TASK predicts that GaSb2O4Br (space group P4/mmm) (constrained to the InSb2O4Br lattice) has an optical transition energy (median) of 6.862 eV.